We ran r²SCAN on HSE06 geometries on interstitial carbon in beta-trisilicon tetranitride (charge 0, spin 1, about Cs symmetry, nucleus: Si with 4 N at 1.72 to 1.74 Å, 3.3 Å from the atom with the most spin, mean of 2 alike) (remark: the isotropic part lacks core polarization) and found that its Fermi-contact hyperfine coupling a for silicon-29 is -3.33 MHz and its anisotropic part b of the silicon-29 hyperfine interaction (where A∥ = a + 2b) is -0.48 MHz.